baddeleyite-type HfO2, Zr–S defect pair (Zr_Hf–S_O), charge +1, spin 1/2, on the O site with 3 Hf at a mean 2.08 Å, about C1 symmetry, nucleus: O with 3 Hf at 2.06 to 2.23 Å and 1 S at 2.35 Å, 2.35 Å from the atom with the most spin by r²SCAN on HSE06 geometries (remark: this charge is never the stable one; in a test radical the isotropic part was over 25% off the all-electron value) -> ¹⁷O isotropic hyperfine coupling constant -62.9 MHz, anisotropic part b of the ¹⁷O hyperfine interaction (A∥ = a_iso + 2b) -44.3 MHz